Computed values

r²SCAN+rVV10 run on clean (111) surface of copper, HfCl4 adsorbed on a full inhibitor layer of pivalic acid (bound by tBuCOOH → C5H9O2* + ½ H2; 3.4 per nm²), 1.48 nm² of surface per supercell finished: shortest Hf–H distance between the molecule and an inhibitor (Hf in the molecule, H in the inhibitor) = 3.10 angstrom, elevation of the precursor's Hf above the highest non-hydrogen atom of the undisturbed layer = 3.4 angstrom, net QTAIM (Bader) charge of the adsorbed species = 0.00 e
r²SCAN+rVV10 run on amorphous Si3N4 surface with 4.3 NH2 nm⁻² and 4.3 NH nm⁻², HfCl4 adsorbed on a full inhibitor layer of pivalic acid (bound by tBuCOOH + NH2* → C5H9O2* + NH3; 3.4 per nm²), 1.16 nm² of surface per supercell (remark: one patch of a glass that a learned potential made; the slab has a lower form) finished: shortest Hf–H distance between the molecule and an inhibitor (Hf in the molecule, H in the inhibitor) = 3.00 angstrom, elevation of the precursor's Hf above the highest non-hydrogen atom of the undisturbed layer = 2.2 angstrom, net QTAIM (Bader) charge of the adsorbed species = 0.00 e
r²SCAN+rVV10 run on amorphous HfO2 surface bearing 6.7 OH groups per nm², tetrakis(tert-butoxo)hafnium adsorbed on a full inhibitor layer of ethanol (bound by EtOH + OH* → C2H5O* + H2O; 5.9 per nm²), 1.19 nm² of surface per supercell (remark: crowded by its periodic images; one patch of a glass that a learned potential made) finished: shortest Hf–H distance between the molecule and an inhibitor (Hf in the molecule, H in the inhibitor) = 3.24 angstrom, elevation of the precursor's Hf above the highest non-hydrogen atom of the undisturbed layer = 1.9 angstrom, net QTAIM (Bader) charge of the adsorbed species = 0.01 e
r²SCAN+rVV10 run on clean (110) surface of molybdenum, HfCl4 adsorbed on a full inhibitor layer of butanethiol (bound by BuSH → C4H9S* + ½ H2; 5.9 per nm²), less one molecule per cell,, 1.54 nm² of surface per supercell (remark: it binds more strongly between the inhibitors; the adsorbed precursor has a lower state, perhaps behind a barrier) finished: shortest Hf–H distance between the molecule and an inhibitor (Hf in the molecule, H in the inhibitor) = 2.82 angstrom, elevation of the precursor's Hf above the highest non-hydrogen atom of the undisturbed layer = 2.6 angstrom, net QTAIM (Bader) charge of the adsorbed species = -0.07 e
r²SCAN+rVV10 run on amorphous SiO2 surface bearing 4.1 OH groups per nm², (cyclopentadienyl)tris(dimethylamido)hafnium adsorbed on a full inhibitor layer of butylphosphonic acid (bound by BuPO3H2 + OH* → PC4H10O3* + H2O; 3.4 per nm²), less one molecule per cell,, 1.45 nm² of surface per supercell (remark: one patch of a glass that a learned potential made; the slab has a lower form) finished: shortest Hf–H distance between the molecule and an inhibitor (Hf in the molecule, H in the inhibitor) = 3.37 angstrom, elevation of the precursor's Hf above the highest non-hydrogen atom of the undisturbed layer = -1.2 angstrom, net QTAIM (Bader) charge of the adsorbed species = 0.04 e
r²SCAN+rVV10 run on amorphous InGaZnO4 with 6.9 OH per nm², tetrakis(dimethylamido)hafnium adsorbed on a full inhibitor layer of (dimethylamino)trimethylsilane (bound by SiMe3(NMe2) + H* → SiC3H9* + C2H7N; 3.4 per nm²), 1.16 nm² cell (remark: one patch of a glass that a learned potential made; the slab has a lower form) finished: shortest Hf–H distance between the molecule and an inhibitor (Hf in the molecule, H in the inhibitor) = 3.21 angstrom, elevation of the precursor's Hf above the highest non-hydrogen atom of the undisturbed layer = 3.7 angstrom, net QTAIM (Bader) charge of the adsorbed species = 0.01 e
r²SCAN+rVV10 run on bare Ru(0001), tetrakis(dimethylamido)hafnium adsorbed on a full inhibitor layer of diethyl sulfide (bound by Et2S → C2H5S* + C2H5*; 2.5 per nm²), 1.57 nm² cell finished: shortest Hf–H distance between the molecule and an inhibitor (Hf in the molecule, H in the inhibitor) = 3.24 angstrom, elevation of the precursor's Hf above the highest non-hydrogen atom of the undisturbed layer = 2.6 angstrom, net QTAIM (Bader) charge of the adsorbed species = 0.01 e
r²SCAN+rVV10 run on bare TiN(100), tetrakis(dimethylamido)hafnium adsorbed on a full inhibitor layer of pyridine (bound by pyridine → C5H4N* + ½ H2; 4.5 per nm²), less one molecule per cell,, 1.78 nm² cell (remark: its electronic state is in doubt) finished: shortest Hf–H distance between the molecule and an inhibitor (Hf in the molecule, H in the inhibitor) = 3.29 angstrom, elevation of the precursor's Hf above the highest non-hydrogen atom of the undisturbed layer = 3.4 angstrom, net QTAIM (Bader) charge of the adsorbed species = 0.01 e
r²SCAN+rVV10 run on disordered RuO2 adlayer on Ru(0001) with surface OH coverage of 3.8 per nm² (model of native RuOx on Ru), HfCl4 adsorbed on a full inhibitor layer of (dimethylamino)trimethylsilane (bound by SiMe3(NMe2) + H* → SiC3H9* + C2H7N; 2.5 per nm²), 1.57 nm² of surface per supercell (remark: one patch of a glass that a learned potential made) finished: shortest Hf–H distance between the molecule and an inhibitor (Hf in the molecule, H in the inhibitor) = 3.17 angstrom, elevation of the precursor's Hf above the highest non-hydrogen atom of the undisturbed layer = 2.0 angstrom, net QTAIM (Bader) charge of the adsorbed species = 0.00 e
r²SCAN+rVV10 run on clean (0001) surface of cobalt, tetrakis(dimethylamido)hafnium adsorbed on a full inhibitor layer of 3-hexyne (bound by hexyne → C6H9* + ½ H2; 3.4 per nm²), 1.47 nm² of surface per supercell finished: shortest Hf–H distance between the molecule and an inhibitor (Hf in the molecule, H in the inhibitor) = 3.43 angstrom, elevation of the precursor's Hf above the highest non-hydrogen atom of the undisturbed layer = 3.2 angstrom, net QTAIM (Bader) charge of the adsorbed species = 0.01 e
r²SCAN+rVV10 run on bare C54-TiSi2(001), HfCl4 adsorbed on a full inhibitor layer of butanethiol (bound by BuSH → C4H9S* + H*; 5.1 per nm²), 1.57 nm² cell (remark: the slab has a lower form) finished: shortest Hf–H distance between the molecule and an inhibitor (Hf in the molecule, H in the inhibitor) = 3.06 angstrom, elevation of the precursor's Hf above the highest non-hydrogen atom of the undisturbed layer = 1.8 angstrom, net QTAIM (Bader) charge of the adsorbed species = 0.01 e